DFT (PBE) gives cubic CsPbCl3 (Pm-3m) a B0 of 22 GPa. Experiment gives it a bulk modulus of 20.5 GPa (cubic perovskite, single crystal, 323 K, adiabatic, Hill average from single-crystal elastic constants, ultrasonic pulse).